{"formula": "BiSbSeTe₂", "sg": "R3m, No. 160", "case": "substitutional germanium on the antimony site (Ge_Sb), 1 out of 7", "xc": "rev-vdW-DF2", "lattice constant a [Å]": 4.248, "lattice constant c [Å]": 30.39, "mean distance from the doped site to its 6 nearest neighbours [Å]": 2.968, "change in volume per atom [%]": -1.097}